{"compound": "hafnium vanadium germanide HfVGe", "space_group": "P4/nmm, no. 129", "method": "DFT-r2SCAN", "c-axis resistivity scaling figure of merit (ρ0λ) [10⁻¹⁶ Ω m²]": 32.34}
{"compound": "γ-As₂Rh₂Sr", "method": "DFT-PBEsol", "c-axis resistivity scaling figure of merit (ρ0λ) [10⁻¹⁶ Ω m²]": 14.94}
{"compound": "niobium aluminum antimonide Nb₂AlSb₃", "space_group": "P4̄m2, no. 115", "method": "DFT-r2SCAN", "c-axis resistivity scaling figure of merit (ρ0λ) [10⁻¹⁶ Ω m²]": 80.71}
{"compound": "Hf-Ti-Zn compound HfTi₂Zn", "space_group": "P4/mmm, no. 123", "method": "DFT-r2SCAN", "c-axis resistivity scaling figure of merit (ρ0λ) [10⁻¹⁶ Ω m²]": 15.03}
{"compound": "AsIn₃P₂", "space_group": "P3̄m1, no. 164", "system": "under uniaxial strain of -0.5% in the [0001] direction", "method": "DFT-PBEsol", "c-axis resistivity scaling figure of merit (ρ0λ) [10⁻¹⁶ Ω m²]": 10.31, "strain-induced change in total energy [meV/atom]": 0.083, "uniaxial stress σ (positive in tension) [GPa]": -0.374}
{"compound": "W-Cu compound WCu₄", "space_group": "I4/m, no. 87", "method": "DFT-r2SCAN", "c-axis resistivity scaling figure of merit (ρ0λ) [10⁻¹⁶ Ω m²]": 13.61}
{"compound": "Ti-Nb-Al compound Ti₂NbAl₃", "space_group": "P6̄m2, no. 187", "method": "DFT-r2SCAN", "c-axis resistivity scaling figure of merit (ρ0λ) [10⁻¹⁶ Ω m²]": 21.66}
{"compound": "Ba-Au-Ga compound BaAu₃Ga₂", "space_group": "P6/mmm, no. 191", "system": "lattice fixed to that of BaPd₃Ga₂", "method": "DFT-r2SCAN", "c-axis resistivity scaling figure of merit (ρ0λ) [10⁻¹⁶ Ω m²]": 8.756}
{"compound": "lanthanum nickel iodide La₂Ni₂I", "space_group": "P6̄m2, no. 187", "method": "DFT-PBEsol", "c-axis resistivity scaling figure of merit (ρ0λ) [10⁻¹⁶ Ω m²]": 49.28}
{"compound": "Y-Mg-In compound Y₃Mg₂In", "space_group": "P4/mmm, no. 123", "system": "lattice fixed to that of Y₃Ag₂In", "method": "DFT-PBEsol", "c-axis resistivity scaling figure of merit (ρ0λ) [10⁻¹⁶ Ω m²]": 14.39}
{"compound": "Ta-Ru-Al compound Ta₂RuAl₃", "space_group": "R3̄m, no. 166", "system": "lattice fixed to that of Hf₂RuAl₃", "method": "DFT-r2SCAN", "c-axis resistivity scaling figure of merit (ρ0λ) [10⁻¹⁶ Ω m²]": 16.25}
{"compound": "AgLaCuGa2", "space_group": "I-4m2", "system": "on the lattice of MgLaCuGa2", "method": "DFT-r2SCAN", "c-axis resistivity scaling figure of merit (ρ0λ) [10⁻¹⁶ Ω m²]": 11.39}
{"compound": "rock-salt TiC", "space_group": "Fm-3m", "system": "-0.75% uniaxial strain along [001]", "method": "DFT-r2SCAN", "c-axis resistivity scaling figure of merit (ρ0λ) [10⁻¹⁶ Ω m²]": 23.56, "strain-induced change in total energy [meV/atom]": 0.820, "uniaxial stress σ (positive in tension) [GPa]": -3.614}
{"compound": "Sr4MgAg", "space_group": "P4/mmm", "system": "on the lattice of Ca4MgAg", "method": "DFT-PBEsol", "c-axis resistivity scaling figure of merit (ρ0λ) [10⁻¹⁶ Ω m²]": 19.72}
{"compound": "AlB2-type ScZn₂", "method": "r²SCAN+D3(BJ)-ATM", "c-axis resistivity scaling figure of merit (ρ0λ) [10⁻¹⁶ Ω m²]": 6.703}
{"compound": "Cu-Al compound Cu₃Al₂", "space_group": "I4/mmm, no. 139", "system": "lattice fixed to that of Pd₃Al₂", "method": "DFT-r2SCAN", "c-axis resistivity scaling figure of merit (ρ0λ) [10⁻¹⁶ Ω m²]": 12.19}
{"compound": "silver gold indium antimonide AgAu₂InSb₂", "space_group": "P4̄m2, no. 115", "method": "DFT-PBEsol", "c-axis resistivity scaling figure of merit (ρ0λ) [10⁻¹⁶ Ω m²]": 17.27}
{"compound": "Ca-Zr-Pd compound CaZr₂Pd₂", "space_group": "I4/mmm, no. 139", "method": "DFT-r2SCAN", "c-axis resistivity scaling figure of merit (ρ0λ) [10⁻¹⁶ Ω m²]": 22.47}
{"compound": "V-Mo compound V₃Mo₂", "space_group": "I4/mmm, no. 139", "system": "lattice fixed to that of Ti₃Mo₂", "method": "DFT-r2SCAN", "c-axis resistivity scaling figure of merit (ρ0λ) [10⁻¹⁶ Ω m²]": 9.503}
{"compound": "hafnium zirconium vanadium nitride HfZrVN₃", "space_group": "P3m1, no. 156", "system": "lattice fixed to that of HfZrTiN₃", "method": "DFT-PBEsol", "c-axis resistivity scaling figure of merit (ρ0λ) [10⁻¹⁶ Ω m²]": 10.02}
{"compound": "Mg-Lu-Pt-Al compound MgLuPt₂Al₂", "space_group": "P3̄m1, no. 164", "method": "DFT-r2SCAN", "c-axis resistivity scaling figure of merit (ρ0λ) [10⁻¹⁶ Ω m²]": 11.22}
{"compound": "palladium nickel germanide PdNi₃Ge₂", "space_group": "P4mm, no. 99", "method": "DFT-r2SCAN", "c-axis resistivity scaling figure of merit (ρ0λ) [10⁻¹⁶ Ω m²]": 33.41}
{"compound": "RhB (rhodium monoboride)", "space_group": "P6̄m2, no. 187", "method": "DFT-PBEsol", "c-axis resistivity scaling figure of merit (ρ0λ) [10⁻¹⁶ Ω m²]": 24.50}
{"compound": "barium nickel tin germanide BaNiSnGe₂", "space_group": "I4mm, no. 107", "method": "DFT-r2SCAN", "c-axis resistivity scaling figure of merit (ρ0λ) [10⁻¹⁶ Ω m²]": 22.87}
{"compound": "TiPd4", "space_group": "I4/m", "system": "on the lattice of TiCu4", "method": "DFT-PBEsol", "c-axis resistivity scaling figure of merit (ρ0λ) [10⁻¹⁶ Ω m²]": 11.13}
{"compound": "C₃Si₂W", "space_group": "P3m1, no. 156", "method": "DFT-PBEsol", "c-axis resistivity scaling figure of merit (ρ0λ) [10⁻¹⁶ Ω m²]": 51.13}
{"compound": "Y-Zn-Al compound Y₂ZnAl₃", "space_group": "P3m1, no. 156", "system": "lattice fixed to that of Y₂ZnGa₃", "method": "DFT-r2SCAN", "c-axis resistivity scaling figure of merit (ρ0λ) [10⁻¹⁶ Ω m²]": 13.99}
{"compound": "W-Ru compound WRu₃", "space_group": "P4/mmm, no. 123", "method": "DFT-r2SCAN", "c-axis resistivity scaling figure of merit (ρ0λ) [10⁻¹⁶ Ω m²]": 10.23}
{"compound": "Ir-Pd-Al compound Ir₂PdAl₃", "space_group": "P4/mmm, no. 123", "method": "DFT-r2SCAN", "c-axis resistivity scaling figure of merit (ρ0λ) [10⁻¹⁶ Ω m²]": 13.78}
{"compound": "SrCu3Zn2", "space_group": "P6/mmm", "system": "on the lattice of SrRh3Zn2", "method": "DFT-r2SCAN", "c-axis resistivity scaling figure of merit (ρ0λ) [10⁻¹⁶ Ω m²]": 7.260}
{"compound": "copper arsenide Cu₂As", "space_group": "P4/nmm, no. 129", "method": "DFT-r2SCAN", "c-axis resistivity scaling figure of merit (ρ0λ) [10⁻¹⁶ Ω m²]": 13.35}
{"compound": "Y2ScRh3", "space_group": "P4/mmm", "method": "DFT-r2SCAN", "c-axis resistivity scaling figure of merit (ρ0λ) [10⁻¹⁶ Ω m²]": 12.62}